DFT results

| Formula | Space group | Case | Method | Remark | Static permittivity | experiment |
|---|---|---|---|---|---|---|
| rhombohedral Bi$_2$CaO$_6$Zr | R3 | under 4.5 GPa pressure | r²SCAN+D3(BJ) | - | 37.2 | - |
| trigonal Bi$_2$O$_6$Sr | P$\bar{3}$1m | - | GGA-PBEsol | - | 11.7 | - |
| tetragonal K$_3$Na$_4$RbS$_4$ | I4mm | under +5.4% shear between [100] and [001] | GGA-PBEsol | - | 9.0 | - |
| orthorhombic Be$_2$N$_3$Sb | Cmc2$_1$ | under 10 GPa pressure | r²SCAN | - | 10.8 | - |
| cubic magnesium fluorotitanate | Fm$\bar{3}$m | - | GGA-PBEsol | - | 6.1 | - |
| monoclinic AlGa$_2$N$_4$Sc | P2/m | - | GGA-PBEsol | - | 45.0 | - |
| tetragonal AgAlMg$_2$S$_4$ | I$\bar{4}$2m | - | GGA-PBEsol | - | 7.4 | - |
| trigonal Rb$_2$S$_4$ScY | P$\bar{3}$m1 | - | r²SCAN | - | 12.5 | - |
| rhombohedral Cl$_6$KPb$_2$Tl | R3 | +3% (10$\bar{1}$0) biaxial strain | r²SCAN | - | 20.6 | - |
| hexagonal FrLuO$_2$ | P6$_3$/mmc | - | GGA-PBEsol | - | 20.9 | - |
| double perovskite Ba$_2$O$_6$ScTa | Fm$\bar{3}$m | - | GGA-PBEsol | - | 43.2 | - |
| tetragonal BrCl$_5$Cs$_2$Ge | I4mm | - | GGA-PBEsol | - | 6.1 | - |
| Lu2S3 | Fddd | - | GGA-PBEsol | - | 16.3 | - |
| cubic perovskite caesium magnesium chloride | - | under 1 GPa pressure | r²SCAN | - | 7.5 | - |
| moganite (silicon(IV) oxide) | - | +1% (010) biaxial strain | r²SCAN+D3(BJ)-ATM | - | 4.4 | unstrained SiO2 (amorphous, fused quartz): static permittivity = 3.9 (at 1 MHz) |
| tetragonal LiO$_4$ScZn$_2$ | I$\bar{4}$2m | at the lattice parameters of LiZn$_2$AlO$_4$ | GGA-PBEsol | - | 7.7 | - |
| monoclinic La$_4$N$_2$S$_3$ | C2/c | [010] axis strained uniaxially by -1.5% | GGA-PBEsol | - | 21.0 | - |
| Al3InP3As | Pmm2 | - | r²SCAN | - | 10.4 | - |
| tetragonal Ga$_2$S$_2$Te | I4$_1$md | [100] axis strained uniaxially by +3% | GGA-PBEsol | - | 9.5 | - |
| trigonal La$_5$O$_9$Y | P3m1 | - | GGA-PBEsol | - | 25.3 | - |
| tetragonal AgAlSe$_4$Zn$_2$ | I$\bar{4}$2m | - | r²SCAN | - | 9.2 | - |
| triclinic Mg$_6$O$_3$SSe$_2$ | P1 | +3% (100) biaxial strain | r²SCAN | - | 8.7 | - |
| spinel cadmium aluminum oxide | Fd$\bar{3}$m | under +3% shear between [110] and [001] | r²SCAN | - | 9.3 | - |
| wolframite indium orthotantalate | - | [010] axis strained uniaxially by -0.5% | r²SCAN | - | 17.0 | - |
| baddeleyite-type NNbO | - | +1% (010) biaxial strain | r²SCAN+D3(BJ) | - | 29.4 | - |
| Ga4CO4 | I-4 | +1.5% uniaxial strain along [110] | GGA-PBEsol | - | 8.4 | - |
| BaHfP2O8 | C2/m | +1.5% uniaxial strain along [001], other dimensions held | r²SCAN | - | 13.4 | - |
| K2Al2Se3Te | C2 | - | GGA-PBEsol | - | 9.6 | - |
| monoclinic AgB$_2$CuS$_2$Se$_2$ | C2 | -1.6% (010) biaxial strain | r²SCAN | - | 9.8 | - |
| orthorhombic AlBGa$_2$P$_4$ | Amm2 | [010] axis strained uniaxially by -4.5% | r²SCAN+D4 | doubtful | 10.8 | - |
| tetragonal CsLiO$_4$Os | I$\bar{4}$ | - | r²SCAN+D3(BJ) | doubtful | 5.1 | - |
| hexagonal barium difluoride | P$\bar{6}$2m | - | GGA-PBEsol | - | 13.3 | BaF2 (Fm-3m): static permittivity = 7.32 |